Simulation summary

Compound & Symmetry & System & Functional & Result \\
\hline
Ba2HgS3 & No. 62 & at T = 300 K & r2SCAN+rVV10 & frequency at 50% cumulative lattice thermal conductivity for 100 nm grains 36 cm-1; frequency at 90% cumulative lattice thermal conductivity for 100 nm grains 100 cm-1 \\
nickel(II) metavanadate & No. 2 & - & PBEsol+U & position of the strongest infrared absorption band 587 cm-1; I_IR of the strongest band 1359 km/mol; IR intensity summed over all modes 10158 km/mol; maximum polar-mode LO frequency ω_LO 1023 cm-1 \\
NiGeF6 & No. 148 & - & r2SCAN+U and HSE06 & high-frequency dielectric constant 2.22; ionic permittivity 2.65; index of refraction 1.49; birefringence Δn 0.011; below-gap reflectance 0.039; α_e 6.35 Å³ per formula unit \\
Ca3Pb & No. 221 & electrons as charge carriers & HSE06+SOC & Seebeck coefficient α for a doping density of 1e+18/cm³ at room temperature -19 μV/K; Seebeck coefficient α for a doping density of 1e+19/cm³ at room temperature -19 μV/K; Seebeck coefficient α for a doping density of 1e+20/cm³ at room temperature -28 μV/K; Seebeck coefficient α for a doping density of 1e+21/cm³ at room temperature -21 μV/K \\
Cu2CrSe4 & No. 121 & at T = 300 K & r2SCAN+rVV10 & frequency at 50% cumulative lattice thermal conductivity 43 cm-1; frequency at 90% cumulative lattice thermal conductivity 98 cm-1 \\
YAl3N4 & No. 8 & - & r2SCAN & highest phonon frequency ω_max 837 cm-1; highest zone-centre LO frequency 837 cm-1; phonon band center 451 cm-1; Debye temperature from the first moment of the phonon density of states 865 K; largest gap in the phonon spectrum 0 cm-1; ZPE 83.8 meV/atom \\
MgPtSc2O6 & R-3 & at 300 K & r2SCAN & cubic-to-harmonic force ratio in percent at classical thermal displacements 14; percentage of the inverse lifetime of heat-carrying phonons due to four-phonon collisions 3; wave-like tunneling share of κ_L in percent 3 \\
Mg2CoTa2O8 & No. 15 & at T = 600 K & r2SCAN+U & heat-carrier mean free path (median) 15 nm; median v_g (heat carriers) 2.7 km/s; median relaxation time τ of the heat carriers 5.4 ps \\